1. hcp Mg: GGA-PBE D(E) averaged from about 0.2 eV below to about 0.2 eV above E_F 0.428 states/eV per atom